First-principles data

crystal, symmetry, system, method, remark, result
Ga3AlAs4, P3m1, "neutral Ga vacancy (VGa) (site 2 of 3), 32-atom simulation cell, with respect to the elemental phases", PBE+D4, doubtful: it includes the strain energy of another functional's geometry, energy of formation 3.4 eV
CoNi4Cu, Cm, -, EAM (force field), -, Hill shear modulus 71.16 GPa; Hill Young's modulus EH 185.5 GPa; largest normal-mode wavenumber at the simulation cell's Brillouin-zone center 303.7 cm-1; ΔE_mix vs. Cm Co5Cu and Cm Ni5Cu 0.582 meV/atom; Poisson's ratio (Hill) 0.304; longitudinal sound velocity vl (polycrystalline) 5.340 km s⁻¹
CsRbNi2Cl6, P-6m2, -, GGA-PBE, doubtful, hole effective mass mh* harmonically averaged over directions 1.842 m_e
SnGe2SeTe2, Cm, "(010) surface, 10.4 Å film", PW91, -, CBM depth below vacuum 4.2 eV
InAlAsSb, Pmm2, "Ge incorporated on the As sublattice (GeAs), 12.5% Ge substitution", GGA-PBEsol, -, computed largest energy gap near the Fermi level 0.216 eV; computed gap between the highest occupied and lowest unoccupied levels 0.000 eV
Sn3SiGe2C2, Cmm2, -, r²SCAN, -, electronic DOS in a window of about ±0.4 eV centered on the Fermi energy 0.239 states/eV per atom; largest normal-mode wavenumber at the simulation cell's Brillouin-zone center 682.4 cm-1
SnGeSTe, R3m, "(11-20)-oriented surface, 8.2 Å thick", HSE06@PBE, -, computed electronic band gap 1.1 eV
InGaSe2, P3m1, "sheet, 1 layer", HSE06@PBE, -, computed electronic band gap 2.3 eV
hexagonal NiSe, P63/mmc, "(10-10) surface, 9.4 Å film", PW91, -, electronic DOS in a window of about ±0.2 eV centered on the Fermi energy 0.769 states/eV per atom
Ba2CaWO6, I4/m, "neutral F interstitial (F_i), 30-atom host supercell", GGA-PBEsol, -, M_tot per cell 1 μ_B; largest local magnetic moment (spin contribution) 0.433 μ_B
TiMo2TaS8, Pmm2, "neutral S vacancy (VS) (next to 2 Mo and 1 Ti), 24-atom simulation cell, with respect to the elemental phases", PBE+D3(BJ), -, energy of formation 2.6 eV
TiRhCoAl, P4mm, "(110)-oriented surface, 6.4 Å thick", RPBE, -, workfunction 4.5 eV
As2Se3, C2/m, "2D form, 2 layers thick", PBE+D3(BJ), -, ionization potential (IP) 5.1 eV
TaSbNbVO10, Pm, -, PBE0, doubtful: it includes the strain energy of another functional's geometry, ΔE_mix vs. Pm Ta2NbVO10 and Pm Sb2NbVO10 3.451 meV/atom
BaSr2HfTi2O9, P-3m1, -, WC, -, computed electronic band gap 2.1 eV
Ag3AsS3, R3c, "Si substituting for As, 1 in 4", GGA-PBEsol, -, M_tot per cell 0.916 μ_B; largest local magnetic moment (spin contribution) 0.114 μ_B